First-principles data

Within PET-OMat-S (machine-learned potential), the (010) surface of PtNiGe2 in P21/m (3.6 Å film) is found to have a surface formation energy of 0.82 J/m^2.